According to AM05, Al<sub>2</sub>CdO<sub>4</sub> (P2<sub>1</sub>/m, no. 11) (remark: doubtful) has a direction-averaged hole mass m<sub>h</sub> (harmonic mean) of 0.921 m_e.

According to PBEsol, O<sub>6</sub>Pb<sub>2</sub>SnTi (Fm-3m, no. 225) has a direction-averaged hole mass m<sub>h</sub> (harmonic mean) of 0.525 m_e, a Voigt–Reuss–Hill shear modulus of 46.56 GPa, an aggregate Young's modulus Y (VRH) of 128.4 GPa, a C<sub>11</sub> of 296.8 GPa and a C<sub>12</sub> of 116.3 GPa.

At the TASK level, LaO<sub>6</sub>Sn<sub>2</sub>Ta (R-3, no. 148) shows a direction-averaged hole mass m<sub>h</sub> (harmonic mean) of 0.763 m_e and a median energy of optical transitions of 7.607 eV.

According to PBEsol, HfO<sub>4</sub>Si (Cmmm, no. 65) has a direction-averaged hole mass m<sub>h</sub> (harmonic mean) of 1.646 m_e.

According to r2SCAN+D3(BJ), N (Immm, no. 71) (at 1.5 GPa) (remark: doubtful: two programs disagree under rev-vdW-DF2) has a direction-averaged hole mass m<sub>h</sub> (harmonic mean) of 4.054 m_e.

At the r2SCAN level, Li6H2ClF3 (Cm) (remark: doubtful) shows a direction-averaged hole mass m<sub>h</sub> (harmonic mean) of 1.715 m_e.

At the TASK level, Mg<sub>2</sub>PbSrTe<sub>4</sub> (P2/m, no. 10) shows a direction-averaged hole mass m<sub>h</sub> (harmonic mean) of 0.478 m_e.

At the rVV10 level, C<sub>16</sub>H<sub>10</sub>CdN<sub>4</sub>S<sub>4</sub> (C2, no. 5) (remark: doubtful) shows a direction-averaged hole mass m<sub>h</sub> (harmonic mean) of 3.924 m_e.

At the PBEsol level, Zn2TeSe (P-4m2) shows a direction-averaged hole mass m<sub>h</sub> (harmonic mean) of 0.194 m_e.

According to mBEEF, C<sub>26</sub>H<sub>12</sub>Te<sub>8</sub> (P-1, no. 2) has a direction-averaged hole mass m<sub>h</sub> (harmonic mean) of 1.302 m_e.

According to r2SCAN, Ba<sub>4</sub>I<sub>5</sub>Sb (Immm, no. 71) (remark: doubtful) has a direction-averaged hole mass m<sub>h</sub> (harmonic mean) of 0.767 m_e.

At the mBJ level, baddeleyite (O<sub>2</sub>Zr) (+6.75% shear strain between [100] and [010]) (remark: doubtful) shows a direction-averaged hole mass m<sub>h</sub> (harmonic mean) of 2.748 m_e.